formula & method & N-H distance to the leaving ligand in the reactant [Å] & total Wiberg-Mayer bond order to the leaving ligand & relaxed force constant of the bond that breaks [N/m] & Bader charge on the leaving ligand in the reactant [e] & electronic dissociation energy to unrelaxed fragments [kJ/mol] \\
\hline
gas-phase reaction NH3 → NH2 + H & PBE0-D3(BJ) & 1.012 & 0.90 & 698 & 0.35 & 470 \\